With HSE06 with spin-orbit coupling where it matters, averaged at 300 K, over all directions, we obtain for Cd4Te2SeS in I-4 (carriers: holes) a HSE06 mean hole effective mass mh* of 0.66 mₑ.

With HSE06 with spin-orbit coupling where it matters, averaged at 300 K, over all directions, we obtain for Al2SbAs in I-42d a HSE06 mean hole effective mass mh* of 0.51 mₑ.